{"formula": "a-InGaZnO₄", "case": "O atom (bonded to 1 In and 3 Zn; 3.12 Å from the defect) at an O vacancy (charge +2; the missing O was bonded to 1 Ga and 3 Zn; nearest metals Zn at 2.1 Å, Zn at 2.6 Å, Zn at 2.7 Å, Ga at 2.9 Å and In at 3.5 Å)", "xc": "r2SCAN", "remark": "such values missed their lab check; a learned potential made the glass", "¹⁷O C_Q [MHz]": -1.76, "quadrupolar asymmetry parameter ηQ": 0.85}